{"formula": "CdP2", "sg": "P63/mmc", "xc": "BEEF-vdW", "average DOS within approximately ±0.2 eV of the Fermi level [states/eV per atom]": 0.161}
{"formula": "tetragonal LaPtIn3", "sg": "I4mm", "case": "(001) in-plane biaxial strain of +2%", "xc": "HISS", "average DOS within approximately ±0.2 eV of the Fermi level [states/eV per atom]": 0.359, "E(ε) − E(0) [meV/atom]": 4.262, "⟨σ∥⟩ (tension positive) [GPa]": 1.288}
{"formula": "cubic ZrRuRhGa", "sg": "F-43m", "case": "+2.25% [110]/[001] shear strain", "xc": "HSEsol", "average DOS within approximately ±0.2 eV of the Fermi level [states/eV per atom]": 0.035, "E(ε) − E(0) [meV/atom]": 2.891, "σ_shear [GPa]": 2.754}
{"formula": "tetragonal CaSn2As", "sg": "P4/mmm", "case": "at the lattice parameters of CaSn2Sb", "xc": "HSE", "average DOS within approximately ±0.2 eV of the Fermi level [states/eV per atom]": 0.499, "⟨vF⟩ [10⁵ m/s]": 7.214}
{"formula": "tetragonal Ta2HfVN4", "sg": "P4mm", "xc": "GGA-PBEsol", "average DOS within approximately ±0.2 eV of the Fermi level [states/eV per atom]": 0.576, "G_VRH [GPa]": 131.1, "Hill-averaged Young's modulus [GPa]": 345.9, "C11 [GPa]": 520.8, "C12 [GPa]": 268.5, "C13 [GPa]": 203.7}
{"formula": "TiNbGaAl", "sg": "Pmmm", "case": "-2% biaxial strain in the (100) plane", "xc": "HSE", "remark": "doubtful: the k-mesh, or the interpolation on it, may be too coarse", "average DOS within approximately ±0.2 eV of the Fermi level [states/eV per atom]": 0.376}
{"formula": "Ba2MgIn3", "sg": "Cm", "case": "-1.5% biaxial strain in the (001) plane", "xc": "r²SCAN+SOC", "average DOS within approximately ±0.2 eV of the Fermi level [states/eV per atom]": 0.476}
{"formula": "VAu3", "sg": "P4/mmm", "case": "on the lattice of NbAu3", "xc": "WC", "average DOS within approximately ±0.2 eV of the Fermi level [states/eV per atom]": 0.950, "⟨vF⟩ [10⁵ m/s]": 3.580}
{"formula": "cubic ScCu5", "sg": "F-43m", "xc": "LDA", "average DOS within approximately ±0.2 eV of the Fermi level [states/eV per atom]": 0.573}
{"formula": "HfMoSe2Te2", "sg": "P-6m2", "xc": "HSE", "average DOS within approximately ±0.2 eV of the Fermi level [states/eV per atom]": 0.237}
{"formula": "tetragonal IrNiGe4", "sg": "P4/mmm", "xc": "r²SCAN", "average DOS within approximately ±0.2 eV of the Fermi level [states/eV per atom]": 0.279}
{"formula": "rhombohedral Ga2Al2BSb5", "sg": "R3m", "xc": "optB88-vdW", "average DOS within approximately ±0.2 eV of the Fermi level [states/eV per atom]": 0.033}
{"formula": "HfTi4Mn", "sg": "C2/m", "case": "-3.6% biaxial strain in the (001) plane", "xc": "r²SCAN", "average DOS within approximately ±0.2 eV of the Fermi level [states/eV per atom]": 0.764, "E(ε) − E(0) [meV/atom]": 37.51, "⟨σ∥⟩ (tension positive) [GPa]": -10.33}
{"formula": "orthorhombic Mo5Ru3", "sg": "Cmmm", "case": "at the lattice parameters of Ta5Ru3", "xc": "r²SCAN", "average DOS within approximately ±0.2 eV of the Fermi level [states/eV per atom]": 0.978}
{"formula": "monoclinic CoNiAl2", "sg": "Cm", "xc": "GGA-PBEsol", "average DOS within approximately ±0.2 eV of the Fermi level [states/eV per atom]": 0.561, "⟨vF⟩ [10⁵ m/s]": 3.204, "G_VRH [GPa]": 91.66, "Hill-averaged Young's modulus [GPa]": 233.8, "intraband plasma frequency ωp (isotropic average) [eV]": 4.090, "direction-averaged resistivity scaling figure of merit (ρ0λ) [10⁻¹⁶ Ω m²]": 11.96}
{"formula": "hexagonal AuAg5", "sg": "P-62m", "xc": "WC", "average DOS within approximately ±0.2 eV of the Fermi level [states/eV per atom]": 0.294}